Simulation summary

NiSiTa [Pnma]; DFT-r2SCAN; mean atomic volume: 13 Å3/atom
Ta6Cu3Pd [Amm2]; PET-MAD-S 1.6 (machine-learned potential); mean atomic volume: 16 Å3/atom